formula, space group, system, functional, remark, result
LiGaW2O8, P2/c, -, r2SCAN, -, strongest infrared line 260 cm-1; strongest infrared line's intensity 1428 km/mol; total infrared intensity 11589 km/mol; highest polar longitudinal frequency 989 cm-1
tellurium trioxide, P6322, -, r2SCAN, -, elastic constant (C11) 264 GPa; elastic constant (C12) 86.9 GPa; elastic constant (C13) 104 GPa; elastic constant (C33) 349 GPa; elastic constant (C44) 166 GPa
Sr2ZnAs2, Cmc21, -, r2SCAN with spin–orbit coupling, "The undoped crystal's own electrons and holes change the coefficient by 10 μV/K or more up to 10¹⁸ per cm³ at 900 K, and the second set's often at heavier doping and lower temperature too. Those values hang on the gap, and on giving electrons and holes the same relaxation time. r2SCAN usually makes a gap too narrow. HSE06 gives these bands a gap of 1.12 eV", undoped Seebeck coefficient (600 K) -331 μV/K; undoped Seebeck coefficient (900 K) -230 μV/K
AuAsSe, Pca21, p-type carriers, r2SCAN with spin–orbit coupling, "The undoped crystal's own electrons and holes change the coefficient by 10 μV/K or more up to 10¹⁹ per cm³ at 600 K and up to 10¹⁹ at 900 K, and the second set's often at heavier doping and lower temperature too. Those values, of which some even have their sign reversed, hang on the gap, and on giving electrons and holes the same relaxation time. r2SCAN usually makes a gap too narrow. HSE06 gives these bands a gap of 0.71 eV", Seebeck coefficient at 300 K (doping 1e+18 per cm³) 547 μV/K; Seebeck coefficient at 300 K (doping 1e+19 per cm³) 351 μV/K; Seebeck coefficient at 300 K (doping 1e+20 per cm³) 169 μV/K; Seebeck coefficient at 300 K (doping 1e+21 per cm³) 40 μV/K
Sb2S3, P21/c, -, r2SCAN+rVV10, -, mean on site force constant (Sb) 147 N/m; mean on site force constant (S) 107 N/m
KLu3F10, P63mc, -, r2SCAN, -, energy of formation -4.24 eV per atom
double perovskite Cs2NaScF6, -, -, r2SCAN, -, energy of formation -3.59 eV per atom
niobium dioxide, P-1, at 300 K, r2SCAN, -, cubic forces at classical thermal displacements percent of harmonic 15; four phonon percent of heat carrying phonons scattering 5; tunnelling percent of conductivity 3